When p-type conduction in tetragonal Hf₂Ni₄Sb₄Zr in I-42m is calculated with r²SCAN+SOC (remark: The undoped crystal's own electrons and holes change the coefficient by 10 μV/K or more up to 10¹⁸ per cm³ at 600 K and up to 10¹⁹ at 900 K, and the second set's often at heavier doping and lower temperature too. Those values, of which some even have their sign reversed, hang on the gap, and on giving electrons and holes the same relaxation time. HSE06 gives these bands a gap of 0.87 eV), the Seebeck coefficient (1e+18 cm⁻³ doping, 300 K) is 629 uV/K, the Seebeck coefficient (1e+19 cm⁻³ doping, 300 K) is 431 uV/K, the Seebeck coefficient (1e+20 cm⁻³ doping, 300 K) is 241 uV/K and the Seebeck coefficient (1e+21 cm⁻³ doping, 300 K) is 86 uV/K. We ran r²SCAN+SOC on free carriers (electrons) in rhombohedral Cu₃SeTe₃V in R3m (remark: The undoped crystal's own electrons and holes change the coefficient by 10 μV/K or more up to 10¹⁹ per cm³ at 600 K and up to 10²⁰ at 900 K, and the second set's often at heavier doping and lower temperature too. Those values, of which some even have their sign reversed, hang on the gap, and on giving electrons and holes the same relaxation time. r2SCAN usually makes a gap too narrow. HSE06 gives these bands a gap of 1.03 eV) and found that its Seebeck coefficient (1e+18 cm⁻³ doping, 900 K) is 256 uV/K, its Seebeck coefficient (1e+19 cm⁻³ doping, 900 K) is 67 uV/K, its Seebeck coefficient (1e+20 cm⁻³ doping, 900 K) is -417 uV/K and its Seebeck coefficient (1e+21 cm⁻³ doping, 900 K) is -256 uV/K.